First-principles data

1. 4H-SiC, arsenic dopant on a carbon site, 4H polytype, hexagonal (h) C site, charge +1, no free-carrier scattering, 1e20 defects/cm³, averaged over directions: HSE06 (partly with r²SCAN force constants) + T-matrix and Boltzmann transport (remark: the same calculation in r2SCAN missed its lab check on dopants that give free carriers; the defect's scattering is probably a little low) lattice contribution to the thermal conductivity at 200 K 317 W/(m K), lattice contribution to the thermal conductivity at 400 K 143 W/(m K), lattice contribution to the thermal conductivity at 600 K 98.1 W/(m K)
2. C in Fd-3m, interstitial Cl, charge +1, no free-carrier scattering, 1e20 defects/cm³: r²SCAN + T-matrix and Boltzmann transport (remark: this method missed its lab check on dopants that give free carriers) lattice contribution to the thermal conductivity at 200 K 795 W/(m K), lattice contribution to the thermal conductivity at 400 K 392 W/(m K), lattice contribution to the thermal conductivity at 600 K 344 W/(m K)